crystal  symmetry  case  functional  remark  result
trigonal HfVBr6  P-31m, no. 162  -  optB88-vdW  -  max. atomic spin moment m_s 2.575 μB
stannite Cu2CdGeTe4  -  point defect Pd_Cu, site fraction 1/8  MACE-MPA-0 (machine-learned potential)  -  ΔE_sub 0.0 eV
rhombohedral ScFe2SnO6  R3, no. 146  -  GGA-PBEsol  -  electronic DOS in a window of about ±0.4 eV centered on the Fermi energy 0.676 states/eV per atom; DOS spin polarization near E_F 1.70 %; max. atomic spin moment m_s 3.460 μB
cubic Ti6Pt7Al16  Fm-3m, no. 225  point defect Si_Al (13-fold site), site fraction 1/16  HSE  -  electronic DOS in a window of about ±0.4 eV centered on the Fermi energy 0.218 states/eV per atom
monoclinic TlHfS2F  P21/m, no. 11  -  DFT-LDA  -  computed E_g^dir 1.277 eV
monoclinic ordered Cd0.5Zn0.5Se0.75Te0.25  C2, no. 5  -  r²SCAN  -  a 13.27 Å; unit-cell parameter b 6.031 Å; unit-cell edge length c 6.039 Å
monoclinic AlBiS2 (010) surface  P2/c, no. 13  film thickness 10.5 Å  TASK  doubtful  electron work function 5.0 eV
rhombohedral Fe3PtN  R-3m, no. 166  point defect P_N, site fraction 1/7  GGA-PBEsol  -  electronic DOS in a window of about ±0.4 eV centered on the Fermi energy 0.932 states/eV per atom; DOS spin polarization near E_F -46.04 %; total magnetic moment per cell 54.08 μB; max. atomic spin moment m_s 2.398 μB
cubic Nb6MoSn  Pm-3, no. 200  point defect As_Sn, site fraction 1/4  HSE  doubtful: it includes the strain energy of another functional's geometry  ΔE_sub -0.8 eV
ordered Hf0.75Ti0.25SSe  -  two-dimensional crystal  GGA-PBEsol  -  EA 5.4 eV
B1 CdSe  -  point defect Co_Cd, site fraction 1/16  GGA-PBEsol  -  ΔE_sub 1.2 eV
monoclinic KAsF6 (010) surface  C2/m, no. 12  film thickness 11.5 Å  HSE  -  surface formation energy 0.1 J m-2
tetragonal Mg2Au9Zn  P4/mmm, no. 123  point defect Hg_Au (site 1 of 4), site fraction 1/18  r2SCAN+SOC  -  ΔE_sub 0.5 eV
trigonal LaMnSbO6 (11-20) surface  P312, no. 149  film thickness 10.2 Å  r2SCAN+rVV10  -  magnetic moment 0.3 μB per atom
orthorhombic Pd5CuIn2  Pbam, no. 55  point defect N_i^×, 32-atom simulation cell, with respect to the elemental phases  SG4  doubtful: it includes the strain energy of another functional's geometry  E_form 1.8 eV
monoclinic Au2Pd3Sn2  C2/m, no. 12  point defect Cd_Au, site fraction 1/8  GGA-PBEsol  -  electronic DOS in a window of about ±0.4 eV centered on the Fermi energy 0.353 states/eV per atom
CsLiPbSe2  C2/m  (100) surface, 7.6 Å film  PET-OMAD-S+D3(BJ) (machine-learned potential)  -  surface formation energy 0.2 J m-2
cubic Mn2IrSi (110) surface  F-43m, no. 216  film thickness 4.1 Å  GGA-PBEsol  -  average nearest-neighbor distance 2.470 Å; height difference between the highest and lowest nuclei in the film 2.932 Å; shortest interatomic distance 2.424 Å
monoclinic MgZn2O3  Pm, no. 6  point defect V_Mg^× (site 2 of 2), 24 atoms/cell  r²SCAN  -  average displacement of first-nearest-neighbor atoms away from the defect site 0.203 Å; maximum displacement of a host atom from its unrelaxed position 0.239 Å
Hf4InC2As  P-6m2  neutral In interstitial, 32-atom cell  r²SCAN  -  electronic DOS in a window of about ±0.4 eV centered on the Fermi energy 0.233 states/eV per atom
Y2Pd5PtSi  Cm  -  AM05  doubtful: it includes the strain energy of another functional's geometry  enthalpy of formation -0.9 eV/atom
rhombohedral Co2Cu5  R-3m, no. 166  point defect Ga_Co, x_Ga = 12.5%  r²SCAN  -  a 2.518 Å; unit-cell edge length c 43.46 Å; average distance from the dopant site to its 12 nearest neighbors 2.529 Å; change in average atomic volume 1.139 %
tetragonal KGdTe4 (100) surface  P4/nbm, no. 125  film thickness 13.5 Å  GGA-PBEsol  -  average nearest-neighbor distance 2.984 Å; height difference between the highest and lowest nuclei in the film 12.06 Å; shortest interatomic distance 2.797 Å
O2I  P21/c  neutral O vacancy (site 3 of 4), 24-atom cell, O-rich  PBEsol+D3(BJ)  doubtful: it includes the strain energy of another functional's geometry  E_form 1.0 eV
rhombohedral Sb6TeO12  R-3, no. 148  -  rev-vdW-DF2  -  V/N 16 Å3/atom
hexagonal FeRhNi6  P-6m2, no. 187  point defect V_Ni^× (site 1 of 2), 24-atom simulation cell, with respect to the elemental phases  HSE  doubtful: it includes the strain energy of another functional's geometry  E_form 1.2 eV
rhombohedral K3Au3As2  R-3m, no. 166  point defect V_As^×, 32-atom simulation cell, with respect to the elemental phases  rMS-RPBEl  doubtful: it includes the strain energy of another functional's geometry  E_form 2.3 eV
tetragonal RuGeSi (100) surface  P4/nmm, no. 129  film thickness 10.2 Å  HSE  doubtful: it includes the strain energy of another functional's geometry  surface formation energy 1.4 J m-2
tetragonal ordered KCaP0.5As0.5  P4mm, no. 99  point defect Ge_As, site fraction 1/4  GGA-PBEsol  -  total magnetic moment per cell 1 μB; max. atomic spin moment m_s 0.400 μB
AuAg4In7  Amm2  -  HSE  -  electronic DOS in a window of about ±0.4 eV centered on the Fermi energy 0.325 states/eV per atom
triclinic Sc4V3FeO12  P-1, no. 2  -  r²SCAN  -  D_calc 4.714 g/cm3; average nearest-neighbor distance 1.984 Å; a 5.040 Å; unit-cell parameter b 5.405 Å; unit-cell edge length c 7.506 Å; mean bond length at the V site for 6-fold coordination 1.993 Å
4H-GeC  P63mc, no. 186  point defect Cu_i^×, 32 atoms/cell  r²SCAN  -  maximum displacement of a host atom from its unrelaxed position 0.106 Å